Simulation summary

At the HSE06 on r2SCAN geometries level, an O atom (bonded to 2 In and 1 Zn; 3.68 Å from the defect) at interstitial H (charge +1; as a hydroxyl; nearest metals Ga at 2.4 Å, In at 2.6 Å, In at 2.8 Å, Zn at 2.9 Å and Ga at 3.1 Å) in melt-quenched amorphous InGaZnO4 (quench rate 270 K/ps) (remark: such values missed their lab check; a learned potential made the glass) shows an electric quadrupole coupling constant C_Q of the O-17 nucleus of 5.65 MHz.